{"compound": "tetragonal MoTaWZr", "space_group": "No. 99", "method": "PET-OMat-S (machine-learned potential)", "min. optical phonon freq. at Γ (imag. as negative) [cm-1]": 103.3}
{"compound": "Rb2SrO2", "space_group": "P-3m1", "method": "GGA-PBEsol", "min. optical phonon freq. at Γ (imag. as negative) [cm-1]": 59.45}
{"compound": "Lu2PtAg", "space_group": "P4/mmm", "method": "GGA-PBEsol", "min. optical phonon freq. at Γ (imag. as negative) [cm-1]": 73.75, "phonon-limited basal-plane resistivity at 300 K [μΩ cm]": 17.19, "ρph(300 K) along c [μΩ cm]": 18.22, "e-ph coupling constant": 0.550, "electron mean free path at 300 K [nm]": 5.714}
{"compound": "vacancy-ordered double perovskite cesium hafnium bromide", "space_group": "No. 225", "method": "N12", "min. optical phonon freq. at Γ (imag. as negative) [cm-1]": 28.14, "⟨ε∞⟩": 3.086, "static refractive index n(0) averaged over directions": 1.756, "optical anisotropy Δn (ne − no)": 0.000}